monoclinic V2Si4O13 (C2) / r²SCANh / magnetic moment 0.00 μB/atom
rhombohedral Ca3Sn2Te4 (R-3m) / HSE06 / theoretical least direct gap 0.26 eV / theoretical band gap with spin-orbit coupling 0.00 eV
Fe2TiAl (Fm-3m) / r2SCAN / largest atomic moment 0.79 μB / magnetisation 0.23 T / size of the spin polarisation at Fermi level 93 % / lead of parallel spins over the best other order 26 meV per magnetic atom [observed: Fe2TiAl (phase not stated): saturation moment per atom = 0.0275 μB (4.2 K)]
TlW2SbSe6 (Pc) / HSE06+D3 / magnetic moment 0.00 μB/atom
SrAcAlTiO6 (F-43m) / HSE06 / theoretical band gap 4.58 eV
cubic Hf4Ir7Ge6 (Im-3m) / r2SCAN / magnetic moment 0.00 μB/atom
triclinic Ba4Ni3Cr(P2O7)4 (P1) / r²SCAN+U / volume 13.1 Å³/atom
cubic ordered AlSb0.75As0.25 (P-43m) / G0W0@r²SCAN / theoretical excess of the least direct gap over the band gap by G0W0, before the exciton 0.13 eV